Calculated properties

Crystal	Symmetry	Case	Theory	Result
Cu2CdIn2Se5	Cm	(010) surface, 8.3 Å film	r²SCAN	E_vac − E_CBM 4.27 eV
RuNiLaGe2	I-4m2	Ge_Ru^{0}, 25-site supercell	HSE	density of states within about 0.4 eV of the Fermi energy 0.345 states/eV per atom